{"formula": "amorphous In-Ga-O with In:Ga = 3:1", "case": "O atom (neighbours In at 2.15 Å (which has 5 O), In at 2.20 Å (4 O), In at 2.22 Å (6 O), In at 2.40 Å (6 O); 3.27 Å from the defect) at an O vacancy holding one H (charge 0; as H on metal; the missing O was bonded to 2 In and 1 Ga; nearest metals In at 2.0 Å, Ga at 2.2 Å, Ga at 2.9 Å, In at 3.3 Å and In at 3.6 Å)", "xc": "LAK on r2SCAN geometries", "remark": "a learned potential made the glass; it may ionize in a larger cell; this form is never the stable one in HSE06", "net s spin on the atom (in its PAW sphere) [electrons]": 0.011, "net p spin on the atom (in its PAW sphere) [electrons]": 0.055}
{"formula": "amorphous Ga-Zn-O with Ga:Zn = 1:1", "case": "O atom (neighbours Ga at 1.85 Å (which has 4 O), Zn at 1.98 Å (4 O), Zn at 2.00 Å (3 O), Zn at 2.27 Å (5 O); 5.92 Å from the defect) at an O vacancy holding one H (charge 0; as H on metal; the missing O was bonded to 2 Ga and 1 Zn; nearest metals Ga at 1.9 Å, Ga at 2.0 Å, Zn at 3.4 Å, Ga at 3.7 Å and Ga at 3.7 Å)", "xc": "r²SCAN", "remark": "a learned potential made the glass; this form is never the stable one in HSE06", "net s spin on the atom (in its PAW sphere) [electrons]": 0.006, "net p spin on the atom (in its PAW sphere) [electrons]": 0.041}
{"formula": "low-density a-InGaZnO4 (ρ = 5.53 g/cm³)", "case": "In atom (neighbours O at 2.11, 2.14, 2.16, 2.26, 2.27 and 2.35 Å; nearest metal Zn at 3.00 Å; 5.82 Å from the defect) at an O vacancy holding one H (charge 0; as H on metal; the missing O was bonded to 1 Ga and 2 Zn; nearest metals Zn at 1.6 Å, Zn at 1.8 Å, Ga at 2.2 Å, Zn at 3.3 Å and Ga at 3.3 Å)", "xc": "HSE06 on r2SCAN geometries", "remark": "a learned potential made the glass; this form is never the stable one in HSE06", "net s spin on the atom (in its PAW sphere) [electrons]": 0.001, "net p spin on the atom (in its PAW sphere) [electrons]": 0.001, "net d spin on the atom (in its PAW sphere) [electrons]": 0.001}
{"formula": "amorphous In-Ga-Zn-O (In:Ga:Zn = 1:3:6)", "case": "Ga atom (neighbours O at 1.86, 1.89 and 1.91 Å; H at 2.09 Å; nearest metal Zn at 3.07 Å; 2.09 Å from the defect) with the most spin in its sphere at an O vacancy holding one H (charge 0; as H on metal; the missing O was bonded to 2 Ga and 2 Zn; nearest metals Ga at 1.8 Å, Ga at 2.1 Å, Zn at 2.5 Å, Zn at 2.9 Å and Zn at 2.9 Å)", "xc": "HSE06 on r2SCAN geometries", "remark": "a learned potential made the glass; this form is never the stable one in HSE06", "net s spin on the atom (in its PAW sphere) [electrons]": 0.076, "net p spin on the atom (in its PAW sphere) [electrons]": 0.080, "net d spin on the atom (in its PAW sphere) [electrons]": 0.009}
{"formula": "amorphous In2O3", "case": "In atom (neighbours O at 2.04, 2.10, 2.10 and 2.32 Å; nearest metal In at 3.16 Å; 1.62 Å from the defect) at an O vacancy with one H 3.3 Å away (charge 0; as H on metal; the missing O was bonded to 3 In; the metals nearest to the vacant site are In at 1.6 Å, In at 2.1 Å, In at 2.4 Å, In at 3.1 Å and In at 3.8 Å)", "xc": "HSE06 on r2SCAN geometries", "remark": "a learned potential made the glass; this form is never the stable one in HSE06", "net s spin on the atom (in its PAW sphere) [electrons]": 0.049, "net p spin on the atom (in its PAW sphere) [electrons]": 0.041, "net d spin on the atom (in its PAW sphere) [electrons]": 0.011}
{"formula": "amorphous In-Ga-Zn oxide (In:Ga:Zn = 2:3:1)", "case": "In atom (neighbours O at 2.12, 2.13 and 2.20 Å; H at 1.93 Å; nearest metal Ga at 2.85 Å; 1.93 Å from the defect) at an O vacancy holding one H (charge 0; as H on metal; the missing O was bonded to 2 In, 1 Ga and 1 Zn; nearest metals In at 2.0 Å, Zn at 2.2 Å, Ga at 2.4 Å, In at 2.9 Å and Ga at 3.5 Å)", "xc": "LAK on r2SCAN geometries", "remark": "a learned potential made the glass; it may ionize in a larger cell; this form is never the stable one in HSE06", "net s spin on the atom (in its PAW sphere) [electrons]": 0.021, "net p spin on the atom (in its PAW sphere) [electrons]": 0.055, "net d spin on the atom (in its PAW sphere) [electrons]": 0.015}
{"formula": "amorphous In-Ga-O with In:Ga = 1:1", "case": "Ga atom (neighbours O at 1.86, 1.90, 1.99 and 2.11 Å; nearest metal Ga at 2.92 Å; 1.92 Å from the defect) with the most spin in its sphere at an O vacancy with one H 3.1 Å away (charge 0; as H on metal; the missing O was bonded to 1 In and 2 Ga; the metals nearest to the vacant site are Ga at 1.9 Å, Ga at 2.2 Å, In at 2.2 Å, Ga at 2.6 Å and Ga at 3.5 Å)", "xc": "HSE06 on r2SCAN geometries", "remark": "a learned potential made the glass; it may ionize in a larger cell; this form is never the stable one in HSE06", "net s spin on the atom (in its PAW sphere) [electrons]": 0.100, "net p spin on the atom (in its PAW sphere) [electrons]": 0.088, "net d spin on the atom (in its PAW sphere) [electrons]": 0.006}
{"formula": "amorphous In-Ga-Zn-O (In:Ga:Zn = 1:1:4)", "case": "Zn atom (neighbours O at 1.90, 1.94 and 1.99 Å; H at 1.75 Å; nearest metal Zn at 2.83 Å; 1.75 Å from the defect) at an O vacancy holding one H (charge 0; as H on metal; the missing O was bonded to 1 In and 2 Zn; nearest metals Zn at 1.8 Å, Zn at 1.9 Å, In at 2.5 Å, Zn at 2.8 Å and In at 3.0 Å)", "xc": "HSE06 on r2SCAN geometries", "remark": "a learned potential made the glass; this form is never the stable one in HSE06", "net s spin on the atom (in its PAW sphere) [electrons]": 0.002, "net p spin on the atom (in its PAW sphere) [electrons]": 0.004, "net d spin on the atom (in its PAW sphere) [electrons]": 0.005}
{"formula": "amorphous Ga2O3", "case": "H atom (neighbours Ga at 1.56 Å (which has 3 O); nearest O at 2.41 and 2.62 Å) at an O vacancy holding one H (charge 0; as H on metal; the missing O was bonded to 3 Ga; nearest metals Ga at 1.8 Å, Ga at 2.3 Å, Ga at 2.8 Å, Ga at 3.1 Å and Ga at 3.6 Å)", "xc": "LAK on r2SCAN geometries", "remark": "a learned potential made the glass; this form is never the stable one in HSE06", "net s spin on the atom (in its PAW sphere) [electrons]": 0.001}
{"formula": "amorphous In-Zn-O with In:Zn = 1:2", "case": "Zn atom (neighbours O at 1.90, 1.91 and 1.94 Å; nearest metal In at 2.97 Å; 1.89 Å from the defect) at an O vacancy with one H 2.0 Å away (charge 0; as H on metal; the missing O was bonded to 2 In and 2 Zn; the metals nearest to the vacant site are Zn at 1.9 Å, In at 2.0 Å, In at 2.2 Å, Zn at 3.0 Å and Zn at 3.3 Å)", "xc": "HSE06 on r2SCAN geometries", "remark": "a learned potential made the glass; it may ionize in a larger cell; this form is never the stable one in HSE06", "net s spin on the atom (in its PAW sphere) [electrons]": 0.016, "net p spin on the atom (in its PAW sphere) [electrons]": 0.025, "net d spin on the atom (in its PAW sphere) [electrons]": 0.011}
{"formula": "amorphous Ga-Zn-O with Ga:Zn = 2:1", "case": "Ga atom (neighbours O at 1.83, 1.88 and 1.90 Å; nearest metal Ga at 2.72 Å; 1.77 Å from the defect) with the most spin in its sphere at an O vacancy holding one H (charge 0; as H on metal; the missing O was bonded to 2 Ga and 2 Zn; nearest metals Ga at 1.8 Å, Ga at 2.0 Å, Zn at 2.1 Å, Zn at 2.7 Å and Zn at 2.8 Å)", "xc": "LAK on r2SCAN geometries", "remark": "a learned potential made the glass; this form is never the stable one in HSE06", "net s spin on the atom (in its PAW sphere) [electrons]": 0.155, "net p spin on the atom (in its PAW sphere) [electrons]": 0.122, "net d spin on the atom (in its PAW sphere) [electrons]": 0.004}
{"formula": "amorphous In-Ga-Zn oxide (In:Ga:Zn = 1:4:1)", "case": "H atom (neighbours Ga at 1.64 Å (which has 3 O), In at 2.20 Å (5 O); nearest O at 2.59 and 2.75 Å) at an O vacancy holding one H (charge 0; as H on metal; the missing O was bonded to 1 In and 2 Ga; nearest metals Ga at 1.7 Å, Ga at 1.9 Å, In at 2.4 Å, Ga at 3.4 Å and Zn at 3.5 Å)", "xc": "HSE06 on r2SCAN geometries", "remark": "a learned potential made the glass; it may ionize in a larger cell; this form is never the stable one in HSE06", "net s spin on the atom (in its PAW sphere) [electrons]": 0.025}